DFT results

compound  system  theory  remark  U_eff [eV]
N on O's site in amorphous InGaZnO4 of low density (4.75 g/cm³)  at an O site originally bonded to Ga at 1.84 Å, Ga at 2.02 Å, In at 2.25 Å, Zn at 2.35 Å  HSE06 (relaxed in HSE06)  a learned potential made the glass; not checked against measurements, and a related check on crystals missed; one site in one model  -0.13